compound & space group & case & functional & remark & result & observed \\
\hline
Lu$_{12}$RuTa$_3$O$_{28}$ & No. 5 & - & r2SCAN & - & elastic shear modulus 91 GPa; modulus of elasticity 229 GPa & - \\
orthorhombic PdGe & - & interstitial H & r2SCAN & - & binding energy E$_b$ of one inserted H atom -1.11 eV; excess volume of the cell with one added H atom over the pristine cell 5.4 Å^3; H-induced change in net cell magnetic moment (one atom added) 0.00 μB & - \\
AgBr$_4$Mn & P2$_1$/c, no. 14 & - & r2SCAN+rVV10 & - & elastic shear modulus 9 GPa; modulus of elasticity 24 GPa & - \\
YCuW2O8 & P2/c & no spin & HSE06 & - & ΔE$_f$ -2.29 eV atom⁻¹ & - \\
AsS$_2$ & No. 4 & C-on-S substitution & the study of a defect (r2SCAN+rVV10, against HSE06's band edges) & - & E$_{form}$ (mid-gap Fermi level, growth conditions favoring the defect) 2.55 eV & - \\
thortveitite (Sc2Si2O7) & C2/m & - & r2SCAN0 & - & calculated energy gap 7.59 eV & - \\
Sc$_3$Zr$_5$N$_8$ & No. 166 & interstitial B & r2SCAN & with one N atom pushed out of its site & binding energy E$_b$ of one inserted B atom -4.05 eV; excess volume of the cell with one added B atom over the pristine cell 14.1 Å^3 & - \\
ordered Hg$_{0.2}$Cd$_{0.8}$S & No. 160 & - & optB86b-vdW & - & D$_{calc}$ 5.29 g/cm^3; decomposition energy ΔE$_d$ (compound minus competing phases) 9 meV per atom & Hg0.2Cd0.8S (phase not stated): density = 5.492 g/cm³ (orthorhombic, calculated from X-ray cell) \\
AgMn$_4$O$_8$ & No. 8 & - & HSE06 & - & calculated smallest direct gap 2.27 eV; D$_{calc}$ 5.50 g/cm^3; decomposition energy ΔE$_d$ (compound minus competing phases) -16 meV per atom & - \\
MgCoAl$_2$(010) & No. 63 & treated as non-magnetic & r2SCAN & - & E$_{surf}$ 1.03 J m-2 & - \\
Co$_{14}$Ni & No. 136 & interstitial Cl & r2SCAN & - & binding energy E$_b$ of one inserted Cl atom -3.57 eV; excess volume of the cell with one added Cl atom over the pristine cell 18.8 Å^3; Cl-induced change in net cell magnetic moment (one atom added) -0.42 μB & - \\
Be$_2$Si$_2$AsP$_3$ & No. 5 & Ag-on-Be substitution & the study of a defect (r2SCAN, against HSE06's band edges) & - & E$_{form}$ (mid-gap Fermi level, growth conditions favoring the defect) 1.54 eV; formation energy of the defect on its preferred site (Fermi level at midgap, most favourable chemical potentials) 1.54 eV & - \\
Y$_2$OBr$_2$ & No. 164 & - & r2SCAN+rVV10 & - & net spin moment 0.00 Bohr magnetons per atom & - \\
MS2-LiB(0001) & - & - & r2SCAN & - & vacuum work function 2.25 eV & - \\
Na$_2$Hf(OH)$_6$ & No. 148 & - & r2SCAN+rVV10 & - & incompressibility 37 GPa & - \\
Sc2PdCu & P4/mmm & (110) surface & r2SCAN & - & E$_{surf}$ 1.33 J m-2 & - \\